Calculated properties

Calculations on Ga5P2As3 in C2 with SevenNet-0 (machine-learned potential) yield a G$_{VRH}$ of 29.87 GPa, an E$_{VRH}$ of 78.00 GPa, a polycrystalline Poisson's ratio ν (Hill average) of 0.306, a Vickers hardness predicted by an empirical model of 4.510 GPa, a longitudinal wave velocity of the polycrystalline aggregate of 4.770 km/s and a polycrystalline transverse sound velocity of 2.523 km/s.